DFT results

## diamond cubic Si (space group No. 227), zinc–oxygen defect pair (Zn(Si)–O(i)), charge -1, spin 1/2, about Cs symmetry, nucleus: Si with 4 Si at 2.36 to 2.37 Å, 5.56 Å from the atom with the most spin
DFT-HSE06 results
remark: the isotropic part lacks core polarization
²⁹Si a_iso: -41.8 MHz
²⁹Si anisotropic HFCC A_aniso (A∥ = A_iso + 2A_aniso): -5.87 MHz